tetragonal MgMn2Rh3 (P4/mmm, no. 123), Mg-site Sn (Sn(Mg)), site fraction 1/4; r2SCAN meta-GGA; density of states within about 0.4 eV of the Fermi level: 0.740 states/eV per atom; spin polarisation near the Fermi level: 53.35 %; net spin moment of the cell: 33.97 μB; largest spin moment on one atom: 3.851 μB